Simulation summary

According to SevenNet-0 (machine-learned potential), Li2UO3 (C2/m) has a lowest optical phonon at the zone centre (negative if imaginary) of 53.98 cm⁻¹.
According to SevenNet-l3i5 (machine-learned potential), yttrium phosphide (Y5P) (R-3m) has an elastic constant C44 of 18.92 GPa, a Poisson's ratio (Hill average) of 0.319, a longitudinal speed of sound in a polycrystal of 3.907 km/s, a transverse speed of sound in a polycrystal of 2.015 km/s and an elastic Debye temperature of 216.2 K.
According to MACE-MPA-0 (machine-learned potential), UPt2In (Fm-3m) (remark: not the ground state) has a bulk modulus of 124 GPa.
At the r²SCAN level, Sn3Si6C (Imm2) shows a lattice constant a of 3.907 Å, a lattice constant b of 3.929 Å, a lattice constant c of 28.34 Å, a density of 4.097 g/cm³, a mean distance to the nearest neighbour of 2.344 Å and a shortest distance from Sn to its first shell of neighbours of 2.303 Å.
According to HSE, tin dioxide (Pbca) (remark: doubtful: it includes the strain energy of another functional's geometry) has a formation energy of -1.68 eV per atom. When SnO2 (tetragonal, P42/mnm) is measured, the formation enthalpy is -577.6 kJ/mol (298.15 K).
At the MACE-MPA-0 (machine-learned potential) level, the Ag-In-La-Bi compound AgIn2LaBi2 (P-3m1) (remark: without LO-TO splitting) shows a highest zone-center phonon of 113 cm⁻¹.
According to rev-vdW-DF2, CdSn2S3 (Cmmm) has a density of states within about 0.4 eV of the Fermi level of 0.147 states/eV per atom and an energy relative to the I4/mmm order of 8.320 meV/atom.
According to DFT-LDA, C10H6As4O4 (Fmmm) has a density of states within about 0.4 eV of the Fermi level of 0.063 states/eV per atom.
According to r²SCAN, the Sr-Ca-La-Ni compound Sr2CaLaNi8 (R3m) (at p = 4 GPa) has a change in volume of -3.848 %.
At the PET-OMat-S (machine-learned potential) level, CoNi2Al3 (P-3m1) shows a volume of 11.9 Å³ per atom.
At the r²SCAN+rVV10 level, Pd2Si3Ge (Pn-3m) (remark: doubtful: it includes the strain energy of another functional's geometry) shows a formation energy of -0.13 eV per atom.
At the GGA-PBEsol level, CrGa (Pm-3m) (+1.6% uniaxial strain along [111], other dimensions held) shows a magnetic moment of 0.00 μB per atom.
According to GGA-PBEsol, Sr2RuFeO6 (C2/m) (+1% uniaxial strain along [100]) has a magnetic moment of 0.58 μB per atom.
At the MACE-MPA-0 (machine-learned potential) level, the V-Ta-Mn compound V2TaMn3 (P4/mmm) shows a shear modulus (Hill average) of 85.48 GPa, a Young's modulus (Hill average) of 230.0 GPa, an elastic constant C11 of 430.1 GPa, an elastic constant C12 of 132.0 GPa, an elastic constant C13 of 177.1 GPa and an elastic constant C33 of 396.2 GPa.
At the r²SCAN level, titanium nickel sulfide (TiNi4S4) (I-42m) shows a lattice constant a of 5.207 Å, a lattice constant c of 10.29 Å, a density of 4.893 g/cm³ and a mean distance to the nearest neighbour of 2.206 Å.
At the GGA-PBEsol level, Hf2CAs (P63/mmc) (+2% biaxial strain in the (0001) plane, other dimensions held) shows a theoretical band gap of 0.00 eV.
According to PBEsol0, InGa5AsSb5 (P3m1) (+1.2% uniaxial strain along [0001]) has a theoretical band gap of 1.08 eV.
According to MACE-MPA-0 (machine-learned potential), the In-Pb-Bi compound In3PbBi (P21/m) (remark: doubtful) has a shear modulus (Hill average) of 5.05 GPa, a Young's modulus (Hill average) of 14.45 GPa, a Poisson's ratio (Hill average) of 0.429, a longitudinal speed of sound in a polycrystal of 2.184 km/s, a transverse speed of sound in a polycrystal of 0.768 km/s and an elastic Debye temperature of 84.12 K.
According to LAK, gallium antimonate (C2/m) (remark: doubtful: it includes the strain energy of another functional's geometry) has a formation energy of -1.82 eV per atom.
According to HSEsol, orthorhombic zinc silicon nitride (shear strain of +4.5% between the [001] and [100] directions) has a theoretical smallest direct gap of 5.059 eV.
According to MACE-MPA-0 (machine-learned potential), the Pd-Co-Al compound Pd6CoAl2 (Fmmm) (remark: not the ground state) has a formation energy of -0.52 eV per atom.
At the HSE12s level, the Pd-Cu compound Pd7Cu (Fmmm) shows a theoretical band gap of 0.00 eV.
According to r²SCAN-L, VSCl (C2/m) (remark: doubtful: it includes the strain energy of another functional's geometry) has a formation energy of -1.24 eV per atom.
According to PBEsol+DMFT, calcium iron niobium oxide (Ca3FeNb2O9) (P-3m1) has a largest lasting moment of a d shell in the paramagnet of 3.761 μB and a largest instantaneous moment of a d shell of 3.803 μB.
According to GGA-PBEsol, Y2Ga4AlInN8 (Amm2) has an electron effective mass of 0.20 electron masses.
At the DFT-LDA level, barium strontium platinum oxide (BaSrPt2O6) (P3m1) shows a hole mass (harmonic mean over directions) of 2.269 m_e.
At the TM level, BaSr2Hg4 (Immm) (remark: doubtful: it includes the strain energy of another functional's geometry) shows a formation energy of -0.48 eV per atom.
At the PBEsol+SOC level, the Sr-Ru-Pb compound SrRu2Pb2 (I4/mmm) (with the lattice vectors of SrRu2Ge2) shows a theoretical band gap of 0.00 eV.
According to vdW-DF2, the Ag-Al compound Ag8Al (I4/mmm) has a formation energy of 0.00 eV per atom.
According to r²SCAN, silver barium iron nitride (AgBa2Fe2N3) (Cc) has a largest spin moment on one atom of 2.838 μB.
According to rVV10, C10H10Cl4N2Pt (C2/m) (at p = 3 GPa) has a lowest optical phonon at the zone centre (negative if imaginary) of 61.85 cm⁻¹.
At the HSE level, Sr4As2ClBr (P-1) (atomic ordering with P-1 symmetry) shows a volume of 32.5 Å³ per atom.